an O vacancy with added F near the interface of amorphous Al2O3 on SnO(001), 1.1 Å into the amorphous Al2O3 from interface 1; TASK (remark: one site in one model; one charge is only metastable; includes a wider rearrangement of the stack; the same calculation in HSE06 missed its lab check); +1/0 trap level above the SnO valence band edge: 1.81 eV; 0/-1 trap level above the SnO valence band edge: -1.54 eV